Computed values

r2SCAN+rVV10 run on ZnO(10-10) (wurtzite), hydroxylated, with 3.0 terminal OH/nm², 3.0 bridging OH/nm² and 3.0 H2O/nm², Hf atom (in C6H18HfN3; bonded to 3 N, and to 2 O of the surface) of the adsorbed product of the step O-H* + Hf(NMe2)4 → O-Hf(NMe2)3* + HNMe2, coverage 0.75 per nm² (remark: the product may have lower forms) finished: shortest bond length Hf-N = 2.04 Å, longest bond length Hf-N = 2.07 Å, shortest bond length Hf-O (to the surface) = 2.11 Å, longest bond length Hf-O (to the surface) = 2.18 Å, height above the adsorbate-free surface's top heavy atom = 1.6 Å